{"compound": "RbAuS", "space_group": "Cmcm", "system": "(100) surface, 16.5 Å film", "method": "PW91", "remark": "doubtful: it includes the strain energy of another functional's geometry", "γ_surf [J m⁻²]": 0.15}
{"compound": "H4NBr(110) surface", "space_group": "P-43m", "system": "14.0 Å film", "method": "GGA-PBEsol", "γ_surf [J m⁻²]": 0.19}
{"compound": "In4Li5(11-20) surface", "space_group": "P-3m1", "system": "4.7 Å film", "method": "PET-OMAD-S (machine-learned potential)", "γ_surf [J m⁻²]": 0.56}
{"compound": "YLaO3(11-20) surface", "space_group": "P-3m1", "system": "3.8 Å film", "method": "GGA-PBE", "remark": "doubtful: it includes the strain energy of another functional's geometry", "γ_surf [J m⁻²]": 1.01}